Calculated properties

spinel MgNi2O4; PBE; DOS within ~0.4 eV of EF: 0.518 states/eV per atom; electron spin polarization in an energy window around EF: 94.06 %; max. atomic spin moment ms: 0.784 Bohr magnetons
rhombohedral ordered InSe0.5S0.5 [R3m]; optB88-vdW; theoretical VBM–CBM gap: 0.31 eV
PbO, sheet, +1% biaxial strain in its plane; PBE; softest optical mode frequency at q = 0 (negative if unstable): 75.08 cm^-1
hexagonal aluminum indium nitride AlIn5N6 [P-6m2]; LDA; volume: 15.0 Å³ per atom
Mo2S2SeTe [P3m1]; PBE0@PBE; theoretical VBM–CBM gap: 1.52 eV
tungsten diselenide, ultrathin sheet; PBE; IP: 5.09 eV
cubic intermetallic Mo2Co [Fm-3m], at a pressure of 5 GPa; PBE; DOS within ~0.2 eV of EF: 1.323 states/eV per atom; average electron speed at the Fermi level: 3.275 10⁵ m/s
orthorhombic zirconium vanadium nitride ZrVN2 [Pmmn]; PBE; net magnetization: 0.28 μB/atom